First-principles data

crystal, symmetry, theory, remark, result, expt.
LiNbTe2, P63/mmc, "PET-MAD, Reuss's bound at 300 K (on a structure that the potential relaxed and DFT didn't)", -, MLIP-predicted bulk modulus (Reuss average) at 300 K 47 GPa, -
NiCd4, No. 229, r2SCAN meta-GGA, -, volume per atom 21.8 Å³ per atom, -
Mg2PdAg, No. 225, DFT (PBEsol), -, intrinsic resistivity at 300 K 4.2 μΩ cm, -
Ta6NbAl, No. 166, r2SCAN meta-GGA, -, formation energy from the elements -0.07 eV atom⁻¹, -
BiTh2SbN2, Pccm, r2SCAN meta-GGA, -, ρ 9.40 g/cc; E_compound − E_competing phases 39 meV atom⁻¹; cohesive energy per atom 5.80 eV atom⁻¹; density of states at the Fermi energy 0.16 per eV per atom, -
Cs2LiLuBr6, Fm-3m, HSE06 hybrid DFT, -, calculated direct gap Eg^dir 5.63 eV, -
Sn2BrF3, No. 198, "r2SCAN with independent particles and HSE06's gap, at 589 nm", -, birefringence Δn at 589 nm for a photon energy below the direct gap 0.000; n at 589 nm (for ħω < direct Eg) 2.08, -
RbTlTiO3, Cmcm, r2SCAN meta-GGA, without LO-TO splitting, highest Γ-point phonon frequency 818 cm⁻¹, -
La2Ge2I, P63/mmc, r2SCAN+rVV10, -, spin polarization of the current (negative for minority spin) 0.0 %; root-mean-square band velocity at EF 6.04 10⁵ m/s; lowest plasma frequency ωp along any direction 1.89 eV; ρλ 29.3 10⁻¹⁶ Ω m²; best-axis ρλ product 21.9 10⁻¹⁶ Ω m²; ρλ along the worst axis 88.9 10⁻¹⁶ Ω m², -
ordered Na0.5Li2.5As, No. 123, HSE06 hybrid DFT, -, calculated energy gap 1.51 eV, -
BeHCl, P212121, time-dependent LDA, -, TDDFT principal electron energy-loss peak position 20.7 eV, -
Cs4Pb4Cl3F9, No. 99, DFT (PBEsol), -, net magnetization 0.00 μ_B/atom, -
Na2BaO(O2), No. 186, r2SCAN meta-GGA, -, formation energy from the elements -1.66 eV atom⁻¹, -
BiOI, No. 139, r2SCAN+rVV10, -, ρ 7.17 g/cc; E_compound − E_competing phases 22 meV atom⁻¹; cohesive energy per atom 3.36 eV atom⁻¹, BiOI (P4/nmm): density 7.92 g/cm³
LiBa2CuAs2, No. 187, HSE06 hybrid DFT, -, calculated direct gap Eg^dir 0.95 eV, -
KZnP, No. 194, r2SCAN meta-GGA, -, net magnetization 0.00 μ_B/atom, -